a-SiO$_{2}$ with OH coverage of 4.1 nm⁻², O atom (in a molecule with no bond to the surface; bonded to H and O; donating an H bond to O; one of 2 alike) of intact adsorbed H2O2, adsorbed at an areal density of 0.69/nm² by r2SCAN ΔSCF on r2SCAN+rVV10 geometries (remark: not checked against measurements; one small patch, and a learned potential made the glass; the surface is metastable, as it has a lower form; less sure, as electrons probably drifted into a level that the hole pulls down) => core-level O 1s binding-energy shift (relative to O bonded to H and O in gaseous H2O2) -0.85 eV, final-state (screening) part of the O 1s shift (relative to O bonded to H and O in gaseous H2O2) -1.30 eV
Al$_{2}$Ca [No. 227], aluminum interstitial, lowest-energy non-dumbbell interstitial found, in an open site by RPBE + dilute-defect thermodynamics with r2SCAN vibrations (remark: not checked against measurements) => log10 of the equilibrium concentration per lattice site at 400 °C (stoichiometric crystal) -18.3, log10 of the equilibrium concentration per lattice site at 400 °C (0.2 at.% excess Al) -16.4, log10 of the equilibrium concentration per lattice site at 400 °C (0.2 at.% excess Ca) -20.7
RhZn [Pm-3m], r2SCAN structure by r2SCAN+SOC + Boltzmann transport with a constant mean free path (remark: the same calculation in r2SCAN missed its lab check) => ordinary weak-field Hall coefficient at 295 K (negative if electron-like) 1.65 ×10⁻¹⁰ m³/C
Si(100)-(2×1) surface with every surface dimer terminated by one H per atom, etch step (*Si)2(*SiH)SnF + HF(g) + H2O(g) → (*Si)(*SiH)SnF2 + *SiH + H2O(g) (HF breaking the Sn-Si back bond, with H2O as the proton's relay; Sn in place of the reacting Si atom), 1.18 nm² surface cell by rev-vdW-DF2//r2SCAN+rVV10 (remark: r2SCAN+rVV10 missed its lab check on barriers) => activation barrier (from the adsorbed state) 1.51 eV, transition-state energy (relative to the separated reactants) 0.46 eV, reverse barrier (from the adsorbed products) 0.98 eV